Simulation summary

| Crystal | Space group | Case | Method | Remark | Result |
|---|---|---|---|---|---|
| trigonal Al4GaBN6 | P3 | - | GW (G₀W₀@r2SCAN) | - | computed largest spacing between adjacent energy levels near the Fermi level 5.650 eV; computed energy gap between occupied and unoccupied states 5.650 eV |
| delta-Ni2Al3 | P-3m1 | Ag at the Ni position (Ag_Ni), 1 out of 12 | DFT (r2SCAN) | - | density of states N(E) averaged over approximately E_F ± 0.4 eV 0.258 states/eV per atom |
| Hf3ZrCo4Zn2 | C2 | - | DFT (r2SCAN) | - | density of states N(E) averaged over approximately E_F ± 0.4 eV 0.803 states/eV per atom; mixing energy relative to Hf2Co2Zn and Zr2Co2Zn in the Immm structure 1.303 meV/atom |
| tetragonal ordered LaAg2In0.5Ga1.5 | P-4m2 | Sn at the In position (Sn_In), 1 out of 4 | vdW-DF | - | density of states N(E) averaged over approximately E_F ± 0.4 eV 0.608 states/eV per atom |
| CoNiAl | I41md | Ge substituting for Al (next to 2 Al, 6 Co and 4 Ni), 25% Ge | DFT (r2SCAN) | doubtful: two programs disagree under PBEsol | total spin moment per cell 6.94 Bohr magnetons |
| FeAu4 intermetallic | - | (101) film, thickness ≈ 8 Å, indexed as {551} in the underlying cubic cell | hybrid DFT (HSE06) | - | magnetization M 0.69 μB per atom |
| rhombohedral ordered Hf0.25Zr0.75S2 | R-3m | - | HSE06+D3 | - | ρ_calc 4.152 g cm⁻³; mean nearest-neighbor separation 2.543 Å; unit-cell parameter a 7.304 Å; c-axis lattice parameter 18.40 Å; Hf–neighbour distance averaged over the 6 closest atoms 2.535 Å; Zr–neighbour distance averaged over the 6 closest atoms 2.556 Å |
| PtCu4 | I4/m | (001) surface, 3.7 Å film | SOGGA | - | γ_surf 2.01 J/m^2 |
| cubic Y2ZnIn intermetallic | Fm-3m | (110) surface, 5.1 Å thick | r2SCAN+SOC | - | work function Φ 3.51 eV |
| tetragonal Y2Au2Pb intermetallic | P4_2/mnm | - | PET-OMat-S (machine-learned potential) | - | elastic constant C44 30.83 GPa; ν_VRH 0.332; polycrystalline longitudinal elastic wave velocity v_l 3.129 km/s; transverse elastic wave velocity in the polycrystal 1.569 km/s; elastic-constant Debye temperature T_D 180.7 K |
| triclinic Zn3Cd3S5Se | P1 | neutral interstitial Se (Se_i), supercell size: 24 atoms, reference: pure elements | DFT (LDA) | doubtful: it includes the strain energy of another functional's geometry | formation energy 1.23 eV |
| rhombohedral ordered Ga0.4Al0.6 | R-3m | - | DFT (r2SCAN) | - | density of states N(E) averaged over approximately E_F ± 0.4 eV 0.338 states/eV per atom |
| Ca3Lu4O9 | R3 | - | SevenNet-l3i5 (machine-learned potential) | - | bulk modulus B 124 GPa |
| monoclinic Cd6SSeTe4 | Cm | neutral missing Te atom (v_Te) (site 2 of 4), 24 atoms per supercell | WC | - | computed largest spacing between adjacent energy levels near the Fermi level 0.678 eV; computed energy gap between occupied and unoccupied states 0.678 eV |
| tetragonal CaRh2GaSi (calcium rhodium gallium silicide) | P4/nmm | - | SOGGA | - | computed bandgap 0.00 eV |
| monoclinic ordered CaRhSn0.5Si0.5N | P2_1/m | - | vdW-DF2 | - | density of states N(E) averaged over approximately E_F ± 0.4 eV 0.248 states/eV per atom |
| monoclinic LaAuO3 (lanthanum gold oxide) | P2_1/m | (100) surface, 15.3 Å thick | BEEF-vdW | - | IP 4.54 eV |
| tetragonal Ta3WMo2 intermetallic | P4/mmm | (110) surface, 4.5 Å thick | hybrid DFT (HSE06) | doubtful: it includes the strain energy of another functional's geometry | γ_surf 3.12 J/m^2 |
| orthorhombic Y6RuRh5 intermetallic | Cmmm | (010) surface, 21.5 Å thick | hybrid DFT (HSE06) | - | computed bandgap 0.00 eV |
| monoclinic MnRuBi3P (manganese ruthenium bismuth phosphide) | Pm | - | vdW-DF-cx | not the ground state | density of states N(E) averaged over approximately E_F ± 0.4 eV 0.662 states/eV per atom; spin polarization around the Fermi energy -16.50 %; maximum local spin moment 3.567 Bohr magnetons |
| Cd2Zn3S5 | C2 | - | hybrid DFT (HSE06) | - | computed minimum direct band gap 2.689 eV |
| SrAu2ZnSn | I-4m2 | Co substituting for Zn, 1 in 5 | DFT (r2SCAN) | - | substitution energy 1.24 eV |
| Ga2Al2B2As5P | C2 | - | hybrid DFT (HSE06) | - | mixing energy relative to GaAlBP3 and GaAlBAs3 in the Imm2 structure 8.445 meV/atom |
| hexagonal HNiOCl(11-20) surface | P6_3mc | 8.3 Å thick | DFT-PBEsol | - | electron affinity (EA) 5.67 eV |